First-principles data

cesium hexafluorostannate (Fm-3m) by r2SCAN+D3(BJ) -> ΔHf -3.03 eV/atom
CaCd3Zn2O6 (P3m1) by MACE-MPA-0 (machine-learned potential) -> ΔHf -1.54 eV/atom
Pb3Ge5 (Pm) by rev-vdW-DF2 (remark: doubtful: it includes the strain energy of another functional's geometry) -> ΔHf 0.28 eV/atom
lithium gallate (P4_12_12) by MACE-MPA-0 (machine-learned potential) -> ΔHf -2.15 eV/atom
Na2LiFeF6 (P-3m1) by DFT-PBE -> ΔHf -2.49 eV/atom
MgZn5O6 (Cm) by MACE-MPA-0+D3(BJ) (machine-learned potential) -> ΔHf -1.79 eV/atom
TiSi5N8 (Pm) by SevenNet-0 (machine-learned potential) -> ΔHf -1.14 eV/atom
TaCu2Al (P4mm) by PET-OMat-S (machine-learned potential) -> ΔHf -0.13 eV/atom